When BeMg2Te2Se [Cm] is calculated with HSE, the unit-cell parameter a is 22.48 Å, the unit cell dimension b is 4.236 Å, the lattice parameter c is 7.310 Å, the mass density is 3.952 g/cc, the mean distance to the closest neighbouring atom is 2.526 Å and the lattice angle β of the conventional cell is 108.9 °. When Gd₂BiO₂(100) surface [I4/mmm] (7.7 Å film) is calculated with r²SCAN (remark: doubtful), the DOS near E_F (about ±0.2 eV) is 0.164 states/eV per atom and the degree of spin polarisation around E_F is 18.89 %. When Hg substituting for Au in Pd3Au2In3 [P63/mcm] (1 in 8) is calculated with r²SCAN, the unit-cell parameter a is 7.968 Å, the lattice parameter c is 5.510 Å and the lattice volume change on a per-atom basis is 0.480 %. When SrCoNiP2 [I-4m2] is calculated with MACE-MPA-0 (machine-learned potential), the B_0 is 71 GPa. We ran DFT-LDA on CrGa₂Sb₂(010) surface [Ibam] (5.8 Å film) (remark: doubtful) and found that its work function Φ is 4.60 eV. We ran PET-MAD-S 1.6 (machine-learned potential) on Li₃Ca₃Zn₅Sn [Imm2] and found that its volume per atom is 21.2 Å³ per atom. When neutral antisite tin on the palladium sublattice in PdAgCu₄Sn₂ [Pm] (32-atom cell) is calculated with r²SCAN, the DOS near E_F (about ±0.4 eV) is 0.267 states/eV per atom. When LaY₁₄Zr [P4/mmm] is calculated with HSE, the DOS near E_F (about ±0.4 eV) is 1.351 states/eV per atom. When a (10-10)-cut slab of Rb₂NaRhBr₆ (about 13 Å thick (on the ordered crystal's own axes), with Cs for the outermost Rb) is calculated with GGA-PBEsol, the mean distance to the closest neighbouring atom is 2.730 Å, the out-of-plane distance between the outermost atoms is 10.44 Å and the substituent–host NN distance in the slab is 3.536 Å. When CoNiCu₂ [P3m1] is calculated with N12, the DOS near E_F (about ±0.2 eV) is 0.917 states/eV per atom, the mean carrier speed at the Fermi energy is 3.039 10⁵ m/s, the degree of spin polarisation around E_F is -63.57 % and the maximum local spin moment is 1.507 Bohr magnetons. We ran B1WC on phosphorus at the antimony position in Al₆As₅Sb [R3] (1 in 4) and found that its calculated widest gap in the density of states around E_F is 2.309 eV and its calculated HOMO-LUMO energy gap ΔE_HL is 2.309 eV. We ran GGA-PBEsol on Ag₄Cu₄PO₅ [C2] (far pair) (remark: doubtful: the reference from which the result counts may be unsound) and found that its pair interaction energy (negative = attractive) is 0.199 eV. When Fe₂PtPd(110) surface [P4/mmm] (3.8 Å film) is calculated with HISS (remark: doubtful: the run may have ended in a false, metastable or unconverged electronic or spin state), the DOS near E_F (about ±0.2 eV) is 0.266 states/eV per atom, the degree of spin polarisation around E_F is -44.00 % and the maximum local spin moment is 3.559 Bohr magnetons. We ran SCAN on Si₈Ge₃C₃Sn₂ [Pm] (remark: doubtful: it includes the strain energy of another functional's geometry) and found that its Si₄C₃Sn–Si₄Ge₃Sn mixing energy (R3m endmembers as reference) is 169.8 meV per atom. When aluminum at the tin position (next to 6 Pd and 3 Pt) in PdPtSn [P-62m] (1 in 9) is calculated with r2SCAN+SOC (remark: doubtful: it includes the strain energy of another functional's geometry), the substitutional energy is -0.94 eV. When MgPb₃S₂Se₂(10-10) surface [R-3m] (3.6 Å film) is calculated with HSE, the ionisation energy is 4.84 eV. When the neutral lanthanum vacancy in a sheet of LaH₂Cl (72-atom cell, from the pure elements) is calculated with r²SCAN (remark: doubtful: the cell's symmetry or starting geometry may have kept it from a lower structure), the defect formation energy is 9.64 eV. We ran GGA-PBEsol on a (110)-cut slab of TiTaMn (about 11 Å thick) and found that its work function Φ is 4.53 eV. We ran DFT-LDA on a (010) film of TaWMo2 (about 9 Å thick (on the ordered crystal's own axes), with Ti for the outermost Mo) and found that its work function Φ is 4.86 eV. We ran BEEF-vdW on a neutral K interstitial in KAgSiF6 [P312] (27-atom cell, from the pure elements) and found that its defect formation energy is -1.20 eV. We ran TM on a (010)-cut slab of Ta₃Al (about 10 Å thick (on the ordered crystal's own axes), with In for the outermost Al) and found that its work function Φ is 4.67 eV. We ran PET-OMat-S (machine-learned potential) on SrPdIn2Ga2 [Cmc21] and found that its B_0 is 48 GPa. We ran HSE on ZrSc₂Sn [P4/mmm] and found that its DOS near E_F (about ±0.4 eV) is 0.999 states/eV per atom. When a neutral Se vacancy (site 2 of 4) in Hf2TaSe4Te2 [P3m1] (36-atom cell) is calculated with SCAN+rVV10, the DOS near E_F (about ±0.4 eV) is 0.413 states/eV per atom.